Task: estimate the PET-OMat-S (machine-learned potential) result for orthorhombic KNa2P (potassium sodium phosphide) (Pmmn, no. 59).
Answer: V/N 29 A^3/atom

Task: estimate the r2SCAN result for a Pb dopant on a Pt site in L12 Cu3Pt (1 in 8).
Answer: substitution energy E_sub 1.3 eV